Calculated properties

formula; system; method; Ti-O WBO (bond to leaving group); IAO atomic charge at the Ti centre [e]; IAO atomic charge on the departing O atom [e]
the intermediate in the aqueous cleavage of the Ti-O bond of Ti(OH)3-OTi(OH)3 (a cluster model of TiO2) by NH2OH (by its O); "3 further explicit waters, etchant at 1 mol/L, a path on which the metal first binds the new group; at this point: with the bond whole and a new group other than water on the metal"; ωB97M-V/SMD//B3LYP-D4; 1.07; 1.48; -0.76